Crystal; Space group; Method; Linear dichroism in N K-edge XAS [Mb]; Bethe-Salpeter exciton binding energy Eb of the first N 1s absorption peak [eV]
NF3·3HF; No. 148; BSE on r²SCAN; 16.74; 9.5
NF3·HF; No. 8; BSE on r²SCAN; 26.63; 9.0
Zn(NO3)2; No. 148; BSE on r²SCAN; 21.29; 5.5
GeN2S2O8F6; No. 14; BSE on r²SCAN; 19.61; 7.0